DFT results

formula & space group & system & theory & remark & result \\
\hline
In$_4$Mg$_3$Se$_9$(20$\bar{1}$) surface & C2 & - & r2SCAN+rVV10 & - & surface energy 0.63 J/m2 \\
V2Fe3Co4Pd9 & P4/mmm & - & DFT-r2SCAN & - & density 10.11 g/cm³; energy above competing phases 96 meV/atom; cohesive energy 4.52 eV/atom; states at Fermi level 0.87 per eV per atom \\
HgZnSeS & R3m & interstitial H & r2SCAN, against HSE06's band edges & - & formation energy of interstitial H⁺ at the valence-band top 0.26 eV \\
InTa$_3$C$_2$S$_2$ & R$\bar{3}$m & - & DFT-r2SCAN & - & formation energy -0.83 eV/atom \\
AlTe & P6$_3$/mmc & - & HSE06+D3 & - & magnetic moment 0.00 μB/atom \\
Be2GaPN4 & I-42m & - & r2SCAN, harmonic & - & lowest optical phonon at Γ (negative if imaginary) by r2SCAN 275 cm⁻¹; highest phonon at Γ without the LO shift by r2SCAN 927 cm⁻¹; lowest phonon among the waves that double the cell (negative if imaginary) by r2SCAN 173 cm⁻¹; most imaginary phonon (negative, or 0 if there is none) by r2SCAN 0 cm⁻¹; top of the phonon spectrum by r2SCAN 1054 cm⁻¹; mean phonon frequency by r2SCAN 595 cm⁻¹ \\
Ta$_3$P & I$\bar{4}$2m & - & DFT-HSE06 & - & calculated band gap 0.00 eV \\
GaCu$_2$BTe$_4$(102) surface & I$\bar{4}$ & - & r2SCAN+rVV10 & - & surface energy 0.54 J/m2 \\
SnPt$_4$Mg(001) surface & I4/mmm & - & DFT-PBEsol & - & surface energy 0.24 J/m2 \\
KNa3GeNb2TeO12 & R3 & - & DFT-r2SCAN & - & volume 11.5 Å³/atom \\
BaLu2Hf4S12 & Cmcm & - & r2SCAN+rVV10 & - & formation energy -2.03 eV/atom \\
ZnCd$_3$O$_4$ & Pmn2$_1$ & - & DFT-HSE06 & - & magnetic moment 0.00 μB/atom \\
MoSi2-type Au2Al & I4/mmm & (211) surface & DFT-r2SCAN & - & surface energy 0.95 J/m2 \\
AuGeP & R3m & - & DFT-r2SCAN & - & bulk modulus 77 GPa \\
Zn$_4$Ca$_3$ & Immm & - & DFT-r2SCAN & - & density 3.73 g/cm³; energy above competing phases 17 meV/atom; cohesive energy 2.00 eV/atom; states at Fermi level 0.78 per eV per atom \\
TiZr$_2$HfSi$_6$Se$_2$(001) surface & P4mm & - & DFT-r2SCAN & on the Si side of (001), next to Hf and Si & barrier to splitting gaseous H2 in r2SCAN 0.64 eV; transition-state energy for splitting H2 in r2SCAN 0.64 eV \\